Task: estimate the r2SCAN+U+rVV10 result for SrMnBr4 (space group P2/m, no. 10).
Answer: ρ_calc 4.06 g/cm^3 and signed distance to the hull of all other phases (positive above) 71 meV/atom

Task: estimate the DFT-r2SCAN result for CsThTa2N5 (space group P4/mmm).
Answer: ρ_calc 9.98 g/cm^3, signed distance to the hull of all other phases (positive above) 175 meV/atom and atomisation energy per atom 6.44 eV/atom

Task: estimate the r2SCAN+rVV10 result for half-Heusler LuPdBi.
Answer: ρ_calc 11.47 g/cm^3, signed distance to the hull of all other phases (positive above) -140 meV/atom, atomisation energy per atom 4.82 eV/atom and electronic DOS g(E_F) 0.01 per eV per atom

Q: What does an optimally tuned hybrid (PBE-based, with a spin-orbit correction) give for BaAg2GeS4 (space group I-42m, no. 121)?
A: The theoretical direct–fundamental bandgap difference (optimally tuned hybrid functional) is 0.50 eV.